Computed values

Compound & Case & Method & Remark & Result \\
\hline
a regular N atom near the interface of nitrided SiO2 on the polar faces of 4H-SiC & 1.2 Å into the amorphous SiO2 from interface 1, the Si face, (0001), of 4H-SiC against nitrided SiO2, total charge +1, reaction: H in a bond of the channel → H on the interface's N & r2SCAN meta-GGA & one path at one site in one model; not checked against measurements & forward barrier height 0.40 eV; reverse energy barrier 2.17 eV; reaction energy ΔE$_{r}$ (E$_{FS}$ − E$_{IS}$) -1.77 eV \\
Si dangling bond bonded back to two Si atoms and one O atom near the interface between SiO$_{2}$ and Si(001), model 3 & 0.7 Å into the Si from interface 2, total charge 0, reaction: Si-H + H′2 → Si-H′ + HH′ & r2SCAN meta-GGA & one path at one site in one model; the same calculation in HSE06 missed its lab check & forward barrier height 1.46 eV \\
O vacancy near the SiO$_{2}$/Si$_{0.75}$Ge$_{0.25}$(110) interface, with Si$_{0.75}$Ge$_{0.25}$ strained to Si & 0.1 Å into the Si0.75Ge0.25 from interface 1, total charge 0, reaction: Si-Si + H2 → Si-H + H-Si & RPBE & one path at one site in one model; not checked against measurements & forward barrier height 2.22 eV; reverse energy barrier 2.33 eV; reaction energy ΔE$_{r}$ (E$_{FS}$ − E$_{IS}$) -0.11 eV \\